crystal; symmetry; method; Sommerfeld coefficient γ [mJ/(mol K²)]
hexagonal LaBeSi; No. 187; PBEsol with the coupling to phonons; 14.04
Li2RhSi; F-43m; PBEsol with the coupling to phonons; 5.06
orthorhombic BaAg2Tl; No. 51; PBEsol with the coupling to phonons; 8.08
orthorhombic Li4Sr3Ge2Sb2; No. 71; PBEsol with the coupling to phonons; 10.10
orthorhombic Hf3PdH2; No. 47; PBEsol with the coupling to phonons; 15.45
Nb2Cd; Fmmm; PBEsol with the coupling to phonons; 9.00
NaIn4Pb3; P-6m2; PBEsol with the coupling to phonons; 21.88
orthorhombic LiRh3; No. 44; PBEsol with the coupling to phonons; 11.37
tetragonal ScBeSiAs; No. 129; PBEsol with the coupling to phonons; 1.34
cubic CaPtH3; No. 221; PBEsol with the coupling to phonons; 2.10
tetragonal RaAu2; No. 141; PBEsol with the coupling to phonons; 3.40
hexagonal SrCu; No. 194; PBEsol with the coupling to phonons; 2.76
tetragonal SrNiN; No. 131; PBEsol with the coupling to phonons; 3.11
Zr2NbCuZn2; P4/mmm; PBEsol with the coupling to phonons; 16.89
orthorhombic Zr3CdAl; No. 65; PBEsol with the coupling to phonons; 13.40
orthorhombic HfTiMo; No. 74; PBEsol with the coupling to phonons; 15.39